r2SCAN meta-GGA gives CoNiPd (I4mm) a first-neighbor distance r(Co–Ni) of 2.45 Å and a first-neighbor distance r(Pd–Pd) of 2.61 Å.
r2SCAN+rVV10 gives C10H15NO2S (P2_1) a first-neighbor distance r(C–H) of 1.09 Å, a first-neighbor distance r(C–N) of 1.28 Å, a first-neighbor distance r(O–S) of 1.44 Å and a first-neighbor distance r(C–C) of 1.49 Å.
r2SCAN+rVV10 gives Sr2EuS3 (P-3m1) a first-neighbor distance r(Eu–S) of 2.95 Å and a first-neighbor distance r(Sr–S) of 2.99 Å.
r2SCAN+U+rVV10 gives vanadium(IV) fluoride (I4/mmm) a first-neighbor distance r(V–F) of 1.73 Å.